Crystal  Symmetry  Case  Theory  Remark  Result
OH-terminated amorphous Ta2O5 (4.7 OH nm⁻²)  -  etch step *Ta + *OH + HF(g) + H2O(g) → *Ta-F + H2O(g) + H2O(g) (HF turning OH into H2O, with H2O as the proton's relay), at a site with one Ta that starts bonded to O at 1.88, O at 1.89, O at 1.90, O at 1.91 and O at 2.05 Å, 1.27 nm² cell  r2SCAN+rVV10  one patch of a glass that a learned potential made; the surface is metastable, as it has a lower form  change in zero-point energy on co-adsorption of the two molecules before they react 0.15 eV; ZPE contribution to the overall reaction energy (reactants and products both separated) 0.04 eV
bare TiN(100) surface  -  Cl atom (bonded to Ti of the surface) of the adsorbed product of the step AlCl3 → AlCl2* + Cl*, θ = 0.86 nm⁻²  PBEsol ΔSCF on r2SCAN+rVV10 geometries  its lab check passed, but had no case like this; the product may have lower forms  Cl 2p3/2 core-level binding energy (CLBE, Fermi-level reference, aligned to one measured peak) 197.94 eV
substitutional Pt on the Si site near the interface in the HfO2/SiO2/Si0.75Ge0.25(001) stack, Si0.75Ge0.25 strained to Si  -  3.1 Å into the Si0.75Ge0.25 from interface 1, its upper (001) face against SiO2  HISS  one site in one model; one charge is only metastable  (-1/-2) charge transition level above the VBM of Si0.75Ge0.25 1.18 eV
2H-AlN  -  defect pair of Be on the Al site and Mg on the Al site (Be_Al–Mg_Al), charge 0, spin 1, about C1 symmetry, nucleus: Al with 4 N at 1.83 to 1.89 Å, 1.89 Å from the atom with the most spin  HSE06 hybrid DFT  the sign means little, as η is near 1  aluminum-27 nuclear quadrupole coupling eQV_zz/h 5.21 MHz; EFG asymmetry parameter η 0.91
4H-SiC  -  defect pair of Cl on the C site and Ti on the Si site (Cl_C–Ti_Si), 4H polytype, charge +1, spin 1, on the quasi-cubic site of C and the quasi-cubic site of Si, about Cs symmetry, nucleus: Si with 4 C at 1.87 to 1.90 Å, 4.8 Å from the atom with the most spin, mean of 2 alike  DD-PBE0 on HSE06 geometries  the ground state is unsure  net spin within the atom's Voronoi cell 0.019 electrons
one C atom on free-standing pristine graphene  -  at the transition state for passing through  r2SCAN+rVV10  bonds of the sheet break open; changing places with one of the sheet's atoms may be far easier; changing places with one of the sheet's atoms is probably far easier  distance from the midplane of the sheet 0.00 Å; Bader charge on C -0.73 e; magnetic moment on C within the projector augmented-wave sphere 0.00 μ_B; shortest distance from the guest C to the sheet's C 1.30 Å; max. atomic displacement (sheet) 0.98 Å; deformation energy E_def of the sheet 8.47 eV
SiCO glass without hydrogen (carbon content 9 at.%, represented by Si42C10O64)  -  reaction Si-C + H2S → Si-SH + H-C of one molecule with one Si-C bond, at one 1.89 Å bond picked as typical, with the attacked Si bonded to 2 O and 2 C, and the leaving C to 4 Si at angles of 82°, 112° and 120° to the bond, with the molecule beside it, before it reacts  r2SCAN+rVV10  the glass is a bond-switching model  net Bader charge of the silicon atom under attack 3.03 e; partial charge (Bader) on the leaving C -2.74 e; Bader charge q of the S from the incoming molecule 0.08 e; partial charge (Bader) on the transferred H -0.02 e
the reaction CC(O)CHC(CF2)O* → CCCHC(CF2)O* + O* on Al/Cu-terminated θ-CuAl2(101)  -  -  RPBE//rev-vdW-DF2  not checked against measurements  ΔE of reaction with adsorbates at infinite separation -0.98 eV
monoclinic HfO2  P2_1/c  defect pair of Nb on the Hf site and Sn on the Hf site (Nb_Hf–Sn_Hf), charge -2, spin 1/2, about C1 symmetry, nucleus: O with 3 Hf at 2.07 to 2.32 Å and 1 Nb at 2.27 Å, 2.27 Å from the atom with the most spin  DD-PBE0 on HSE06 geometries  the sign means little, as η is near 1  CQ(¹⁷O) -1.21 MHz
a bilayer of α-In2Se3-type In2S3 (fourfold side down) on α-In2Se3-type In2S3 (fourfold side up) in AcBbA BcCaB stacking  -  under a vertical pressure of 2 GPa, sites lettered from the bottom, anions in capitals  rev-vdW-DF2 with spin-orbit coupling  not checked against measurements; a layer's own planes slip at some shifts, so it may keep its form only by symmetry  VBM vs. upper vacuum level (at 0.29 of Γ→M) -7.201 eV; layer 1 character of the valence-band maximum (bottom layer = 1) 98 %; layer 2 character of the valence-band maximum (bottom layer = 1) 2 %; CBM energy at the Γ point referenced to the top-surface vacuum level -6.294 eV; contribution of layer 1 from the bottom to the conduction band minimum 46 %; contribution of layer 2 from the bottom to the conduction band minimum 54 %
InGaZnO4  P2/m  defect pair of a vacant O site and a vacant O site (Va_O–Va_O), Ga and Zn ordered in rows, charge +1, spin 1/2, on the O site with 3 In and 1 Zn at a mean 2.12 Å and the O site with 3 In and 1 Zn at a mean 2.12 Å, about C2h symmetry, nucleus: In with 4 O at 2.17 to 2.26 Å, 3.3 Å from the atom with the most spin, mean of 2 alike  HSE06 hybrid DFT  this charge is never the stable one  CQ(¹¹⁵In) 236 MHz; EFG asymmetry parameter η 0.71; net spin within the atom's Voronoi cell 0.084 electrons; s contribution to the site's PAW-sphere spin magnetisation -0.011 electrons; atomic p spin population ρp (PAW sphere) 0.020 electrons; d contribution to the site's PAW-sphere spin magnetisation 0.008 electrons
gallium zinc oxide (amorphous, 1 Ga per 1 Zn)  -  Ga atom (bonded to 4 O; 3.49 Å from the defect) at an O vacancy (charge +2; the missing O was bonded to 2 Ga and 1 Zn; nearest metals Ga at 2.7 Å, Ga at 3.2 Å, Ga at 3.3 Å, Zn at 3.4 Å and Ga at 3.5 Å)  LAK on r2SCAN geometries  such values missed their lab check; a learned potential made the glass; includes a lasting rearrangement of the glass  nuclear quadrupole coupling constant C_Q of ⁷¹Ga 12.3 MHz